Simulation summary

* diamond cubic elemental silicon in Fd-3m, v_{Si} defect, total magnetization (μB): 1 for q = -1, 0 for q = -2: DD-r2SCAN (remark: the spin is unsure; a lower electronic state was found; one vibration describes it poorly; such barriers missed their lab check, and real ones can be far lower) classical capture barrier from the configuration-coordinate curves (electron capture at charge -1) 0.08 eV, Marcus capture barrier (electron capture at charge -1) 0.01 eV
* amorphous form of InGaZnO4, O atom (bonded to 2 In and 1 Ga; 2.80 Å from the defect) at interstitial H (charge -1; as H on metal; nearest metals Ga at 1.8 Å, In at 2.0 Å, Ga at 2.9 Å, In at 2.9 Å and In at 3.0 Å): LAK on r2SCAN geometries (remark: such values missed their lab check; a learned potential made the glass; usually not the lowest form at this charge) quadrupole coupling C_Q of ¹⁷O 4.76 MHz
* beta-trisilicon tetranitride in P63/m, Ta_{i} defect, charge -2, spin 1/2, about C1 symmetry, nucleus: Ta with 5 N at 2.39 to 2.69 Å and 3 Si at 2.46 to 2.70 Å, part of the defect and with the most spin: DD-PBE0 on HSE06 geometries (remark: transition-metal guests' couplings missed their lab check; a lower, rearranged state exists; much of the isotropic part may be the PAW potential's error; the PAW potential made test molecules' isotropic parts too large; the orbital term is left out, and may be large; the isotropic part lacks core polarization) isotropic ¹⁸¹Ta hyperfine coupling a 650 MHz
* Cu self-diffusion along the Σ5 (001) twist grain boundary in fcc Cu: RPBE (remark: the same calculation in r2SCAN missed its lab check) migration barrier of the Cu vacancy (along [310]) 0.17 eV, migration barrier of the Cu vacancy (along [-130]) 0.19 eV, migration barrier of the Cu self-interstitial (along [310]) 0.17 eV, migration barrier of the Cu self-interstitial (along [-130]) 0.17 eV
* gaseous RuH2(CO)4⁺, doublet, rearranged, cation of: tetracarbonyldihydridoruthenium: ωB97X-D3(BJ) zero-point energy 1.322 eV
* antipolar o-HfO2 (Pbca) with Ti substituted at 6.25% of the cation sites, on a (111) polar-phase template at 0% epitaxial strain, in its own energetically favored orientation, one Hf30Ti2O64 quasirandom configuration: r2SCAN+rVV10 (remark: not checked against measurements) energy relative to the polar Pca21 film -16.4 meV per formula unit
* adsorbed SiCl3N(C(CH3)(NCH(CH3)2))(CH(CH3)2) on the silicon-terminated (111) surface of CoSi2: detailed balance with unit sticking on optB88-vdW//rev-vdW-DF2 (remark: the same calculation in rev-vdW-DF2 missed its lab check on binding energies; a lower, chelated state may have been missed) log10 of the desorption rate constant in s⁻¹ (200 °C) 12.0, log10 of the desorption rate constant in s⁻¹ (300 °C) 13.0, log10 of the desorption rate constant in s⁻¹ (400 °C) 13.7
* a parallel bilayer of WSi2N4 in AbBcBbA BcCaCcB stacking, sites lettered from the bottom, anions in capitals, doped by two symmetric gates, carriers at 300 K, atoms held fixed: rev-vdW-DF2 (remark: not checked against measurements) share of the carriers on layer 1 from the bottom with 3×10¹³ holes per cm² 0.60, share of the carriers on layer 2 from the bottom with 3×10¹³ holes per cm² 0.40, share of the carriers on layer 1 from the bottom with 1×10¹³ holes per cm² 0.74, share of the carriers on layer 2 from the bottom with 1×10¹³ holes per cm² 0.26, share of the carriers on layer 1 from the bottom with 0.3×10¹³ holes per cm² 0.87, share of the carriers on layer 2 from the bottom with 0.3×10¹³ holes per cm² 0.13